crystal, symmetry, case, theory, remark, result
Ti2NbCN2, No. 164, -, optB88-vdW, doubtful: it includes the strain energy of another functional's geometry, formation energy from the elements -1.4 eV atom⁻¹
TaAg, P4/nmm, +3% shear strain between [110] and [001], DFT (r2SCAN), -, mean NN distance 2.763 Å; shortest bond length from Ta to its first coordination sphere 2.761 Å; distance from Ta to its farthest first-shell neighbor 3.403 Å